| Formula | Symmetry | System | Functional | Remark | Result | experiment |
|---|---|---|---|---|---|---|
| L12 Ni3Mn | Pm-3m | -1% biaxial strain in the (111) plane | PBE | - | calculated energy band gap 0.00 eV | unstrained Ni3Mn (ordered fcc, Pm-3m): band gap 0 eV (metallic, no gap) |
| monoclinic SbNbO4 | P21/c | starting from the P21/c structure | HSE06@PBE | - | calculated Eg (direct) 3.711 eV | SbNbO4 (Pna21): band gap 3.1 eV (powder) |
| In6P5As | C222 | -1.6% biaxial strain in the (001) plane | r²SCAN | - | lowest zone-centre optic mode frequency (negative when imaginary) 59.19 cm^-1 | - |
| cubic PtNiSi | F-43m | P = 5 GPa | LDA | - | DOS within ~0.2 eV of EF 0.609 states/eV per atom; average vF 6.641 10⁵ m/s | - |
| Ag3Bi2SbSe6 | P-3m1 | +2.4% shear strain between [1-100] and [0001] | r²SCAN | - | average nearest-neighbor distance 2.839 Å; shortest bond length from Sb to its first coordination sphere 2.898 Å; largest Sb–ligand distance in the first coordination shell 2.911 Å | - |
| Y2O2Te | I4/mmm | - | PBE | - | mean atomic volume 19.4 Å3/atom | - |
| monoclinic Re2Mo2S3Te5 | Pm | - | r²SCAN+D3(BJ) | - | DOS within ~0.4 eV of EF 0.174 states/eV per atom | - |
| tetragonal Fe2CoNi | P4/mmm | - | PBEsol | - | unit-cell edge length a 2.868 Å; cell parameter along the c axis 5.348 Å; mass per unit volume 8.659 g/cm³; average nearest-neighbor distance 2.427 Å | - |
| MnP-type platinum monogermanide | Pnma | - | PET-OMat-S (machine-learned potential) | without LO-TO splitting | highest optical phonon frequency at Γ 239 cm^-1 | - |
| trigonal Mn2PI | P3m1 | - | LDA | - | total density of states (TDOS) at EF 0.594 states/eV per atom; average vF 1.706 10⁵ m/s; maximum atom-resolved spin moment 3.476 Bohr magnetons | - |
| tetragonal RuPt2Ni | P4/mmm | - | PBE | - | calculated energy band gap 0.00 eV | - |
| monoclinic ordered Ge0.3Si0.7 | Cm | - | PBE | - | calculated energy band gap 0.60 eV | Ge0.3Si0.7 (alloy, amorphous): optical gap 1.5 eV (film, hydrogenated amorphous alloy) |